Computed values

Compound; Case; Theory; Remark; 1σ spread of the O 1s core-level binding-energy shift over 7 sites [eV]
a-InGaZnO4 cooled at a rate of 3 × 10¹² K/s; hydroxyl's O at an O vacancy holding two H (charge +2); LAK ΔSCF on r2SCAN geometries; "a learned potential made the glass; some sites include a lasting rearrangement of the glass"; 0.50